r²SCAN+D3(BJ) run on Nb3TeI7 (space group P3m1), +0.8% uniaxial strain along [11-20] finished: calculated smallest direct gap = 0.621 eV
HSE06+D3 run on W2ZrS5Te (space group Cm, no. 8) finished: calculated smallest direct gap = 0.854 eV
r²SCAN run on YCoZn4 (space group F-43m), at 2.5 GPa finished: calculated smallest direct gap = 0.765 eV
r²SCANh run on BiSbO4 (bismuth antimonate) (space group Cmc2_1, no. 36) finished: calculated smallest direct gap = 4.161 eV
r²SCAN+D3(BJ) run on C10H6Tl2F4N4 (space group C2/m, no. 12), pressure: 1 GPa finished: calculated smallest direct gap = 1.966 eV
mBEEF run on Cs2PbCl5Br (space group I4mm, no. 107) finished: calculated smallest direct gap = 1.533 eV
DD-r²SCANH run on C6H2Br2N2O (space group P2_12_12_1, no. 19), pressure: 1 GPa finished: calculated smallest direct gap = 4.045 eV
evGW@r²SCAN run on CuHg2AlTe4 (space group Pmn21), -2% uniaxial strain along [100] finished: calculated smallest direct gap = 0.590 eV, median energy of the optical transitions = 3.769 eV
HSE06+D3(BJ) run on CN6O (space group Pnma, no. 62), ε_biax = +2.25% in the (001) plane, all other strains zero finished: calculated smallest direct gap = 4.945 eV
DD-PBE0 run on YLuC3N6 (space group Cm, no. 8), in the YScC3N6 lattice finished: calculated smallest direct gap = 4.296 eV, median energy of the optical transitions = 8.913 eV
r²SCANh run on stillwellite-type lead borophosphate, pressure: 6 GPa finished: calculated smallest direct gap = 6.206 eV
r²SCAN+D3(BJ) run on HBr3 (space group P2_1/m, no. 11) finished: calculated smallest direct gap = 1.369 eV